Formula  Symmetry  Case  Theory  Remark  Result
SnSiO4  P-42_1m  -  LAK  -  mean atomic volume 9.9 Å³/atom
Zn2SrGe2  I4/mmm  -  DFT (r2SCAN)  -  density of states N(E) averaged over approximately EF ± 0.2 eV 0.178 states/eV per atom
Al2InScN4  Pm  -  DFT-PBE  -  mean atomic volume 12.7 Å³/atom
In2SeS  P-6m2  -  r²SCAN+rVV10  -  formation energy -0.69 eV atom⁻¹
V3NbO8  C2/m  -  WC  -  largest on-site spin moment 1.150 μB
Ti3Pt2CuAl6  Imm2  +2% biaxial strain in the (010) plane  DFT (LDA)  -  density of states N(E) averaged over approximately EF ± 0.4 eV 0.536 states/eV per atom; elastic strain energy 8.236 meV atom⁻¹; average in-plane stress (tensile positive) 4.420 GPa
TiGe2O6  C2  -  WC  -  mean atomic volume 14.5 Å³/atom
SnSiGe2  P-4m2  -1% uniaxial strain along [100]  PET-MAD-S 1.6 (machine-learned potential)  without LO-TO splitting  ω_max(Γ) 370 cm⁻¹